Computed values

In experiments on bulk IrGe (B13, MnP type, Pnma), the band gap is 0 eV (a metal, no gap). With HSE06, we obtain for the (110) surface of IrGe [Pnma] (9.0 Å film) a calculated band-gap energy of 0.00 eV.
Calculations on a N-on-O substitution (N_{O}) in Cd1 O1 [No. 140] (1 out of 16) with r2SCAN+D3(BJ) yield a substitution energy E_sub of 4.75 eV.